DFT results

Formula, Symmetry, System, Method, Lowest zone-centre optic mode frequency (negative when imaginary) [cm⁻¹]
Ga₂GeSe, I4̄2d, at 2 GPa, r2SCAN meta-GGA, 67.20
ScCo2Zr, Fm-3m, -, HSE06 hybrid DFT, 179.4